compound, system, functional, remark, zinc-67 quadrupolar coupling C_Q [MHz], electric field gradient asymmetry parameter
a-InGaZnO4, "Zn atom (bonded to 3 O and 1 H; to 4 O without the defect; 1.67 Å from the defect) at an O vacancy holding one H (charge +1; as H on metal; the missing O was bonded to 2 Ga and 1 Zn; nearest metals Zn at 2.2 Å, Ga at 2.2 Å, Ga at 2.4 Å, Zn at 2.8 Å and Ga at 3.2 Å)", r²SCAN, such values missed their lab check; a learned potential made the glass, 18.7, 0.71